Computed values

Q: What does MACE-MPA-0 (machine-learned potential) give for H_i (q = 0) in SnO (Pmn21, No. 31) (Sn-rich chemical potentials, 32 atoms per supercell, biaxial ε∥ = +2.4% in (010)) (remark: doubtful: it includes the strain energy of another functional's geometry)?
A: The ΔEf is 0.28 eV.